Formula & System & Method & Remark & Nuclear quadrupole coupling constant C_Q of ¹⁷O [MHz] \\
\hline
InGaZnO4 (amorphous, low density, 5.53 g/cm³) & O atom (bonded to 1 In, 1 Ga and 1 Zn; 3.41 Å from the defect) at interstitial H (charge -1; as a hydroxyl; nearest metals Ga at 2.3 Å, Zn at 2.6 Å, In at 2.8 Å, In at 2.8 Å and Zn at 2.9 Å) & HSE06 on r²SCAN geometries & such values missed their lab check; a learned potential made the glass; it may ionize in a larger cell; metals trap two of the electrons, and in HSE06 such forms are almost never as stable as charge +1; includes a lasting rearrangement of the glass & 6.20 \\